At the ωB97M-V without VV10//ωB97X-D3(BJ) level, gaseous InMe(OEt) (name: ethoxo(methyl)indium) (remark: not checked against measurements) shows an electronic contribution to the mean static polarizability of 13.8 Å^3.
At the ωB97M-V without VV10//ωB97X-D3(BJ) level, gaseous TiCl3(NH3) (name: amminetrichlorotitanium) (remark: not checked against measurements) shows an electronic contribution to the mean static polarizability of 14.0 Å^3.
According to ωB97M-V without VV10//ωB97X-D3(BJ), gaseous Mo(PhEt)2 (name: bis(ethylbenzene)molybdenum) (remark: not checked against measurements) has an electronic contribution to the mean static polarizability of 32.6 Å^3.
According to ωB97M-V without VV10//ωB97X-D3(BJ), gaseous SiH3O (name: siloxy radical) (remark: not checked against measurements) has an electronic contribution to the mean static polarizability of 4.91 Å^3.
At the ωB97M-V without VV10//ωB97X-D3(BJ) level, gaseous WF2Cl (name: chlorodifluorotungsten) (remark: not checked against measurements) shows an electronic contribution to the mean static polarizability of 7.91 Å^3.
At the ωB97M-V without VV10//ωB97X-D3(BJ) level, gaseous GaH(NH3) (name: amminehydridogallium) (remark: not checked against measurements) shows an electronic contribution to the mean static polarizability of 8.82 Å^3.
At the ωB97M-V without VV10//ωB97X-D3(BJ) level, gaseous ZrCl3Br (name: bromotrichlorozirconium) (remark: not checked against measurements) shows an electronic contribution to the mean static polarizability of 15.4 Å^3.
At the ωB97M-V without VV10//ωB97X-D3(BJ) level, gaseous Al(allyl) (name: (allyl)aluminium) (remark: not checked against measurements) shows an electronic contribution to the mean static polarizability of 11.8 Å^3.
According to ωB97M-V without VV10//ωB97X-D3(BJ), gaseous SnMe3(acac) (name: (acetylacetonato)trimethyltin) (remark: not checked against measurements) has an electronic contribution to the mean static polarizability of 22.1 Å^3.
At the ωB97M-V without VV10//ωB97X-D3(BJ) level, gaseous Ti(SMe)4 (name: tetrakis(methanethiolato)titanium) (remark: not checked against measurements) shows an electronic contribution to the mean static polarizability of 26.8 Å^3.
At the ωB97M-V without VV10//ωB97X-D3(BJ) level, gaseous LaBr3 (name: lanthanum tribromide) (remark: not checked against measurements) shows an electronic contribution to the mean static polarizability of 16.7 Å^3.
At the ωB97M-V without VV10//ωB97X-D3(BJ) level, gaseous RuH(CO) (name: carbonylhydridoruthenium) (remark: not checked against measurements) shows an electronic contribution to the mean static polarizability of 7.74 Å^3.
At the ωB97M-V without VV10//ωB97X-D3(BJ) level, gaseous Ge2 (name: digermanium) (remark: not checked against measurements) shows an electronic contribution to the mean static polarizability of 14.4 Å^3.
According to ωB97M-V without VV10//ωB97X-D3(BJ), gaseous ZrCl2(NEt2) (name: dichloro(diethylamido)zirconium) (remark: not checked against measurements) has an electronic contribution to the mean static polarizability of 19.9 Å^3.
At the ωB97M-V without VV10//ωB97X-D3(BJ) level, gaseous RuF2(CO) (name: carbonyldifluororuthenium) (remark: not checked against measurements) shows an electronic contribution to the mean static polarizability of 7.13 Å^3.
According to ωB97M-V without VV10//ωB97X-D3(BJ), gaseous Ta(O)H (name: hydridooxotantalum) (remark: not checked against measurements; a ground state's spin is unsure) has an electronic contribution to the mean static polarizability of 9.81 Å^3.